Simulation summary

Formula  Case  Functional  Remark  Result
polar o-ZrO2 with 12.5% of the cations replaced by Fe and 3.12% of the O sites left vacant as compensation  stress-free, one quasi-random Zr28Fe4O62 cell, single domain, axis 1 the long one and 3 along the polarization as counted from fluorite  r2SCAN+rVV10  -  clamped-ion piezoelectric constant e33 0.50 C/m²; internal-strain part of the piezoelectric constant e33 -1.98 C/m²; clamped-ion elastic constant C33 418 GPa
wurtzite AlN with Zr on 6.25% of the cation sites and compensating vacancies on 2.08% of the cation sites  (0001) film at -1% biaxial strain, one quasi-random Al44Zr3N48 cell, single domain  r2SCAN+rVV10  -  clamped-ion piezoelectric constant e33 -0.48 C/m²; internal-strain part of the piezoelectric constant e33 2.48 C/m²; clamped-ion elastic constant C33 463 GPa
magnesium- and silicon-codoped wurtzite GaN, with 16.7% and 16.7% of cation sites occupied, respectively  stress-free, one quasi-random Ga32Mg8Si8N48 cell, single domain  r2SCAN+rVV10  -  clamped-ion piezoelectric constant e33 -0.71 C/m²; internal-strain part of the piezoelectric constant e33 1.63 C/m²; clamped-ion elastic constant C33 461 GPa
Yb-doped wurtzite GaN with Yb on 4.17% of cation sites  stress-free, one quasi-random Ga46Yb2N48 cell, single domain  r2SCAN+rVV10  -  clamped-ion piezoelectric constant e33 -0.87 C/m²; internal-strain part of the piezoelectric constant e33 1.76 C/m²; clamped-ion elastic constant C33 447 GPa
polar orthorhombic (Pca21) HfO2 with Si on 6.25% of the cation sites, with the dopants filling adjacent cation planes in turn, normal to the polar phase's b axis  stress-free, Hf30Si2O64 cell, single domain, axis 1 the long one and 3 along the polarization as counted from fluorite  r2SCAN+rVV10  linear only in small strains  clamped-ion piezoelectric constant e33 0.56 C/m²; internal-strain part of the piezoelectric constant e33 -2.54 C/m²; clamped-ion elastic constant C33 470 GPa
polar o-ZrO2 with 3.12% of the cations replaced by Mg and 1.56% of the O sites left vacant as compensation  (111) film at +2% biaxial strain, one quasi-random Zr31MgO63 cell, single domain, axis 1 the long one and 3 along the polarization as counted from fluorite  r2SCAN+rVV10  -  clamped-ion piezoelectric constant e33 0.60 C/m²; internal-strain part of the piezoelectric constant e33 -1.88 C/m²; clamped-ion elastic constant C33 406 GPa
polar orthorhombic (Pca21) Hf0.5Zr0.5O2 with Ce on 25% of the cation sites  stress-free, one quasi-random Hf12Zr12Ce8O64 cell, single domain, axis 1 the long one and 3 along the polarization as counted from fluorite  r2SCAN+rVV10  functionals disagree widely  clamped-ion piezoelectric constant e33 0.58 C/m²; internal-strain part of the piezoelectric constant e33 -1.89 C/m²
wurtzite AlN with In on 4.17% of the cation sites and Gd on 4.17% of the cation sites  stress-free, one quasi-random Al44In2Gd2N48 cell, single domain  r2SCAN+rVV10  -  clamped-ion piezoelectric constant e33 -0.48 C/m²; internal-strain part of the piezoelectric constant e33 2.00 C/m²; clamped-ion elastic constant C33 449 GPa
polar o-Hf0.5Zr0.5O2 with 6.25% of the cations replaced by La and 1.56% of the O sites left vacant as compensation  stress-free, one quasi-random Hf15Zr15La2O63 cell, single domain, axis 1 the long one and 3 along the polarization as counted from fluorite  r2SCAN+rVV10  -  clamped-ion piezoelectric constant e33 0.60 C/m²; internal-strain part of the piezoelectric constant e33 -2.13 C/m²; clamped-ion elastic constant C33 421 GPa
wurtzite GaN with Be on 4.17% of the cation sites and Ti on 4.17% of the cation sites  stress-free, one quasi-random Ga44Be2Ti2N48 cell, single domain  r2SCAN+rVV10  -  clamped-ion piezoelectric constant e33 -0.92 C/m²; internal-strain part of the piezoelectric constant e33 1.69 C/m²; clamped-ion elastic constant C33 459 GPa
zinc- and zirconium-codoped wurtzite AlN, with 8.33% and 8.33% of cation sites occupied, respectively  stress-free, one quasi-random Al40Zn4Zr4N48 cell, single domain  r2SCAN+rVV10  -  clamped-ion piezoelectric constant e33 -0.53 C/m²; internal-strain part of the piezoelectric constant e33 2.29 C/m²; clamped-ion elastic constant C33 438 GPa
calcium- and zirconium-codoped wurtzite AlN, with 16.7% and 16.7% of cation sites occupied, respectively  stress-free, one quasi-random Al32Ca8Zr8N48 cell, single domain  r2SCAN+rVV10  -  clamped-ion piezoelectric constant e33 -0.53 C/m²; internal-strain part of the piezoelectric constant e33 2.33 C/m²; clamped-ion elastic constant C33 365 GPa
polar o-ZrO2 with 3.12% of the cations replaced by Be and 1.56% of the O sites left vacant as compensation  (111) film at -2% biaxial strain, one quasi-random Zr31BeO63 cell, single domain, axis 1 the long one and 3 along the polarization as counted from fluorite  r2SCAN+rVV10  -  clamped-ion piezoelectric constant e33 0.63 C/m²; internal-strain part of the piezoelectric constant e33 -3.07 C/m²; clamped-ion elastic constant C33 437 GPa
wurtzite ZnO with Li on 4.17% of the cation sites and Al on 4.17% of the cation sites  stress-free, one quasi-random Zn44Li2Al2O48 cell, single domain  r2SCAN+rVV10  -  clamped-ion piezoelectric constant e33 -0.65 C/m²; internal-strain part of the piezoelectric constant e33 1.95 C/m²; clamped-ion elastic constant C33 314 GPa
magnesium- and titanium-codoped wurtzite GaN, with 25% and 25% of cation sites occupied, respectively  stress-free, one quasi-random Ga24Mg12Ti12N48 cell, single domain  r2SCAN+rVV10  -  clamped-ion piezoelectric constant e33 -0.88 C/m²; internal-strain part of the piezoelectric constant e33 2.24 C/m²; clamped-ion elastic constant C33 368 GPa
polar o-Hf0.5Zr0.5O2 with 12.5% of the cations replaced by Sm and 3.12% of the O sites left vacant as compensation  stress-free, one quasi-random Hf14Zr14Sm4O62 cell, single domain, axis 1 the long one and 3 along the polarization as counted from fluorite  r2SCAN+rVV10  the polar phase is strongly distorted; functionals disagree widely  clamped-ion piezoelectric constant e33 0.41 C/m²; internal-strain part of the piezoelectric constant e33 -0.33 C/m²